Simulation summary

1. CrMoO3 in R-3, no. 148: r2SCAN+U rms displacement at 298 K (Cr, c) 0.055 Å, rms displacement at 298 K (Cr, perpendicular to c) 0.054 Å, rms displacement at 298 K (Mo, c) 0.052 Å, rms displacement at 298 K (Mo, perpendicular to c) 0.055 Å, rms displacement at 298 K (O, c) 0.068 Å, rms displacement at 298 K (O, perpendicular to c) 0.065 Å
2. NaCu2(SeO4)2(OH)2 in C2/m, no. 12: DFT (r2SCAN) rms displacement at 298 K (Na, a) 0.194 Å, rms displacement at 298 K (Na, b) 0.149 Å, rms displacement at 298 K (Na, c) 0.174 Å, rms displacement at 298 K (Cu, a) 0.101 Å, rms displacement at 298 K (Cu, b) 0.089 Å, rms displacement at 298 K (Cu, c) 0.117 Å
3. Sr2Cr3O8 in P-1, no. 2: r2SCAN+U rms displacement at 298 K (O, a) 0.081 Å, rms displacement at 298 K (O, b) 0.085 Å, rms displacement at 298 K (O, c) 0.086 Å
4. Ca3ZnCoO6 in C2/c, no. 15: r2SCAN+U rms displacement at 298 K (Ca, a) 0.075 Å, rms displacement at 298 K (Ca, b) 0.074 Å, rms displacement at 298 K (Ca, c) 0.075 Å, rms displacement at 298 K (Zn, a) 0.071 Å, rms displacement at 298 K (Zn, b) 0.089 Å, rms displacement at 298 K (Zn, c) 0.083 Å
5. Sr3CaSe4 in Cmmm: r2SCAN+rVV10 rms displacement at 298 K (Sr, a) 0.094 Å, rms displacement at 298 K (Sr, b) 0.095 Å, rms displacement at 298 K (Sr, c) 0.094 Å, rms displacement at 298 K (Ca, a) 0.101 Å, rms displacement at 298 K (Ca, b) 0.101 Å, rms displacement at 298 K (Ca, c) 0.103 Å
6. CdPdF6 in R-3, no. 148: DFT (r2SCAN) rms displacement at 298 K (Cd, c) 0.113 Å, rms displacement at 298 K (Cd, perpendicular to c) 0.129 Å, rms displacement at 298 K (Pd, c) 0.096 Å, rms displacement at 298 K (Pd, perpendicular to c) 0.111 Å, rms displacement at 298 K (F, c) 0.148 Å, rms displacement at 298 K (F, perpendicular to c) 0.146 Å
7. FeSiP3O11 in R-3c, no. 167: r2SCAN+U rms displacement at 298 K (O, c) 0.100 Å, rms displacement at 298 K (O, perpendicular to c) 0.098 Å
8. Th2PON in P3m1, no. 156: DFT (r2SCAN) rms displacement at 298 K (N, c) 0.072 Å, rms displacement at 298 K (N, perpendicular to c) 0.077 Å
9. AlN (aluminum nitride) in P42/mnm, no. 136: DFT (r2SCAN) rms displacement at 298 K (Al, c) 0.054 Å, rms displacement at 298 K (Al, perpendicular to c) 0.058 Å, rms displacement at 298 K (N, c) 0.058 Å, rms displacement at 298 K (N, perpendicular to c) 0.061 Å
10. Ca4BiNTe in Cmcm, no. 63: r2SCAN+rVV10 rms displacement at 298 K (N, a) 0.080 Å, rms displacement at 298 K (N, b) 0.099 Å, rms displacement at 298 K (N, c) 0.080 Å, rms displacement at 298 K (Te, a) 0.099 Å, rms displacement at 298 K (Te, b) 0.091 Å, rms displacement at 298 K (Te, c) 0.100 Å
11. Bi4MgO9 in P2/c, no. 13: DFT (r2SCAN) rms displacement at 298 K (Bi, a) 0.080 Å, rms displacement at 298 K (Bi, b) 0.083 Å, rms displacement at 298 K (Bi, c) 0.072 Å, rms displacement at 298 K (Mg, a) 0.089 Å, rms displacement at 298 K (Mg, b) 0.121 Å, rms displacement at 298 K (Mg, c) 0.103 Å
12. Na2MgSiO4 in Pna21: DFT (r2SCAN) rms displacement at 298 K (Na, a) 0.125 Å, rms displacement at 298 K (Na, b) 0.148 Å, rms displacement at 298 K (Na, c) 0.103 Å, rms displacement at 298 K (Mg, a) 0.087 Å, rms displacement at 298 K (Mg, b) 0.088 Å, rms displacement at 298 K (Mg, c) 0.082 Å
13. LuSBr in Pmmn, no. 59: r2SCAN+rVV10 rms displacement at 298 K (Br, a) 0.109 Å, rms displacement at 298 K (Br, b) 0.173 Å, rms displacement at 298 K (Br, c) 0.116 Å
14. BaSrMgAs2 in Cmc21, no. 36: r2SCAN+rVV10 rms displacement at 298 K (Mg, a) 0.094 Å, rms displacement at 298 K (Mg, b) 0.103 Å, rms displacement at 298 K (Mg, c) 0.117 Å, rms displacement at 298 K (As, a) 0.088 Å, rms displacement at 298 K (As, b) 0.098 Å, rms displacement at 298 K (As, c) 0.109 Å
15. tetragonal PbVO3: r2SCAN+U rms displacement at 298 K (Pb, c) 0.090 Å, rms displacement at 298 K (Pb, perpendicular to c) 0.080 Å, rms displacement at 298 K (V, c) 0.083 Å, rms displacement at 298 K (V, perpendicular to c) 0.064 Å, rms displacement at 298 K (O, c) 0.102 Å, rms displacement at 298 K (O, perpendicular to c) 0.092 Å
16. CaSeO4 in Cmce: DFT (r2SCAN) rms displacement at 298 K (Ca, a) 0.089 Å, rms displacement at 298 K (Ca, b) 0.097 Å, rms displacement at 298 K (Ca, c) 0.081 Å, rms displacement at 298 K (Se, a) 0.082 Å, rms displacement at 298 K (Se, b) 0.083 Å, rms displacement at 298 K (Se, c) 0.069 Å
17. BaRhSbO6 in P312, no. 149: DFT (r2SCAN) rms displacement at 298 K (O, c) 0.102 Å, rms displacement at 298 K (O, perpendicular to c) 0.097 Å
18. Ag2CuSbS4 in I-42m, no. 121: DFT (r2SCAN) rms displacement at 298 K (S, c) 0.123 Å, rms displacement at 298 K (S, perpendicular to c) 0.127 Å
19. PtP2O7 (platinum pyrophosphate) in P21/c, no. 14: DFT (r2SCAN) rms displacement at 298 K (Pt, a) 0.060 Å, rms displacement at 298 K (Pt, b) 0.056 Å, rms displacement at 298 K (Pt, c) 0.053 Å, rms displacement at 298 K (P, a) 0.064 Å, rms displacement at 298 K (P, b) 0.066 Å, rms displacement at 298 K (P, c) 0.065 Å
20. Zn2VN3 in Cmc21, no. 36: DFT (r2SCAN) rms displacement at 298 K (Zn, a) 0.079 Å, rms displacement at 298 K (Zn, b) 0.078 Å, rms displacement at 298 K (Zn, c) 0.082 Å, rms displacement at 298 K (V, a) 0.060 Å, rms displacement at 298 K (V, b) 0.058 Å, rms displacement at 298 K (V, c) 0.061 Å
21. MgFeSiO4 in Pnma, no. 62: r2SCAN+U rms displacement at 298 K (Mg, a) 0.069 Å, rms displacement at 298 K (Mg, b) 0.077 Å, rms displacement at 298 K (Mg, c) 0.076 Å, rms displacement at 298 K (Fe, a) 0.083 Å, rms displacement at 298 K (Fe, b) 0.073 Å, rms displacement at 298 K (Fe, c) 0.068 Å
22. AgMgGaF6 in P-31c, no. 163: DFT (r2SCAN) rms displacement at 298 K (Ag, c) 0.112 Å, rms displacement at 298 K (Ag, perpendicular to c) 0.134 Å, rms displacement at 298 K (Mg, c) 0.137 Å, rms displacement at 298 K (Mg, perpendicular to c) 0.098 Å, rms displacement at 298 K (Ga, c) 0.123 Å, rms displacement at 298 K (Ga, perpendicular to c) 0.094 Å
23. Ga2(SeO3)3 (gallium selenite) in P63/m, no. 176: DFT (r2SCAN) rms displacement at 298 K (Ga, c) 0.067 Å, rms displacement at 298 K (Ga, perpendicular to c) 0.105 Å, rms displacement at 298 K (Se, c) 0.083 Å, rms displacement at 298 K (Se, perpendicular to c) 0.101 Å, rms displacement at 298 K (O, c) 0.092 Å, rms displacement at 298 K (O, perpendicular to c) 0.116 Å
24. CaY2Te4 in Imma, no. 74: r2SCAN+rVV10 rms displacement at 298 K (Te, a) 0.103 Å, rms displacement at 298 K (Te, b) 0.104 Å, rms displacement at 298 K (Te, c) 0.104 Å
25. SnICl in Pnma, no. 62: r2SCAN+rVV10 rms displacement at 298 K (Sn, a) 0.146 Å, rms displacement at 298 K (Sn, b) 0.166 Å, rms displacement at 298 K (Sn, c) 0.178 Å, rms displacement at 298 K (I, a) 0.159 Å, rms displacement at 298 K (I, b) 0.125 Å, rms displacement at 298 K (I, c) 0.146 Å
26. BaLaCuO2(BO3) in P4bm, no. 100: DFT (r2SCAN) rms displacement at 298 K (Ba, c) 0.090 Å, rms displacement at 298 K (Ba, perpendicular to c) 0.083 Å, rms displacement at 298 K (La, c) 0.071 Å, rms displacement at 298 K (La, perpendicular to c) 0.065 Å, rms displacement at 298 K (Cu, c) 0.085 Å, rms displacement at 298 K (Cu, perpendicular to c) 0.063 Å
27. CrH2C4PO4 in Cmce, no. 64: r2SCAN+rVV10 rms displacement at 298 K (Cr, a) 0.123 Å, rms displacement at 298 K (Cr, b) 0.133 Å, rms displacement at 298 K (Cr, c) 0.132 Å, rms displacement at 298 K (H, a) 0.245 Å, rms displacement at 298 K (H, b) 0.203 Å, rms displacement at 298 K (H, c) 0.231 Å
28. calcium carbonate-IIIb in P-1, no. 2: DFT (r2SCAN) rms displacement at 298 K (Ca, a) 0.087 Å, rms displacement at 298 K (Ca, b) 0.085 Å, rms displacement at 298 K (Ca, c) 0.089 Å, rms displacement at 298 K (C, a) 0.083 Å, rms displacement at 298 K (C, b) 0.085 Å, rms displacement at 298 K (C, c) 0.086 Å
29. Na2MnSiO4 in Pc: r2SCAN+U rms displacement at 298 K (Na, a) 0.129 Å, rms displacement at 298 K (Na, b) 0.118 Å, rms displacement at 298 K (Na, c) 0.117 Å, rms displacement at 298 K (Mn, a) 0.099 Å, rms displacement at 298 K (Mn, b) 0.092 Å, rms displacement at 298 K (Mn, c) 0.098 Å
30. Lu(OH)2Cl in Pnma, no. 62: r2SCAN+rVV10 rms displacement at 298 K (Lu, a) 0.090 Å, rms displacement at 298 K (Lu, b) 0.064 Å, rms displacement at 298 K (Lu, c) 0.072 Å, rms displacement at 298 K (O, a) 0.088 Å, rms displacement at 298 K (O, b) 0.086 Å, rms displacement at 298 K (O, c) 0.082 Å
31. gamma-zirconium monohydride: DFT (r2SCAN) rms displacement at 298 K (Zr, c) 0.079 Å, rms displacement at 298 K (Zr, perpendicular to c) 0.082 Å, rms displacement at 298 K (H, c) 0.131 Å, rms displacement at 298 K (H, perpendicular to c) 0.135 Å
32. TiGeMoO6 in P-31c, no. 163: r2SCAN+U rms displacement at 298 K (O, c) 0.070 Å, rms displacement at 298 K (O, perpendicular to c) 0.071 Å